Simulation summary

At the DFT (PBEsol) level, Y6C2N [C2/m, monoclinic] shows a bulk modulus of 70 GPa.